Calculated properties

Within r²SCAN+U, triclinic TaMn₇Na₃₂O₃₂ (P1) is found to have a rigidity modulus of 27 GPa and an E-modulus of 71 GPa.
A (100) slab of pyrochlore Os₂Bi₂O₇ was studied in GGA-PBEsol, where its surface energy per unit area equals 0.90 J/m².
Within r²SCAN, Cu2CdSiTe2S2 (Fmm2) is found to have a mass per unit volume of 5.23 g/cm^3, an energy above the convex hull of competing phases of 78 meV atom⁻¹ and a cohesive energy per atom of 3.37 eV per atom.
TlAg15Ga16Se24S8 (P1) (gap: HSE06, wavelength: 589, thickness: 500) was studied in r²SCAN with independent particles and HSE06's gap, where its difference in optical absorption threshold between polarizations equals 0.33 eV, its abs. coeff. (589 nm) equals 4.34 per μm, its photovoltaic efficiency limit for an absorber thickness of 500 nm equals 23.6 % and its independent-particle electronic dielectric constant equals 6.99.